Computed values

At the LAK on r2SCAN geometries level, an O atom (neighbours Ga at 1.85 Å (which has 4 O), In at 2.13 Å (6 O), In at 2.21 Å (4 O); 4.09 Å from the defect) at interstitial H (charge 0; as a hydroxyl; nearest metals Ga at 2.4 Å, Zn at 2.6 Å, In at 2.7 Å, Ga at 3.2 Å and Zn at 3.2 Å) in amorphous InGaZnO4 of low density (4.75 g/cm³) (remark: not checked against measurements; a learned potential made the glass; it may ionize in a larger cell) shows an A_iso(¹⁷O) of -52.9 MHz, a ¹⁷O hyperfine tensor eigenvalue closest to zero of -46.5 MHz, a ¹⁷O hyperfine tensor eigenvalue of second-largest magnitude of -46.8 MHz and a ¹⁷O hyperfine coupling A_zz (largest-magnitude principal value) of -65.4 MHz.